Simulation summary

Crystal, Space group, Case, Theory, Result
Sc3Te4, No. 139, -, r2SCAN, volume 28.4 Å³/atom
GaOF(101) surface, No. 92, -, r2SCAN, ionization energy 8.53 eV
ordered AgInSe0.5S1.5, No. 5, -, r2SCAN, electronic permittivity by r2SCAN 7.01
ZnInON, P3m1, -, r2SCAN, shear modulus 47 GPa; Young's modulus 127 GPa
Cu5Ge2, No. 63, -, "r2SCAN, for the best-conducting or the mean polarisation", energy of the lowest plasmon for the best-conducting or the mean polarisation 16.32 eV
AlYBa2Te5(131) surface, No. 36, -, r2SCAN, surface energy 0.47 J/m2
VTl2F4, No. 139, -, r2SCAN, net moment 0.00 μB/atom
CuAsSe, No. 31, -, r2SCAN, "resistivity at 300 K of a square wire 8 nm wide in r2SCAN, with any correction for spin-orbit coupling 45.8 μΩ cm; Drude lifetime of the electrons at 300 K in r2SCAN, with any correction for spin-orbit coupling 9.4 fs; phonon-limited resistivity at 77 K by Ziman's formula in r2SCAN, with any correction for spin-orbit coupling 6.77 μΩ cm; plasma energy in r2SCAN, with any correction for spin-orbit coupling 3.75 eV; rise of the phonon-limited resistivity with temperature at 300 K in r2SCAN, with any correction for spin-orbit coupling 0.353 % per K; ratio of the highest to the lowest resistivity by direction 1.82"
Ga2AlTe3, C2/m, -, "r2SCAN, of the electrons alone, at long wavelengths", birefringence 0.412; refractive index 2.794
Sc2SiTe, No. 141, temperature: 300, r2SCAN, share of the heat-carrying phonons' scattering that is by four-phonon collisions at 300 K by the Boltzmann equation in r2SCAN 7.3 %; free path beyond which half of the heat is carried at 300 K by the Boltzmann equation in r2SCAN 45.1 nm
hexagonal La2O2S, -, -, HSE06, calculated band gap 4.11 eV
Mo2Be, I4/mcm, (301) surface, r2SCAN, surface energy 3.29 J/m2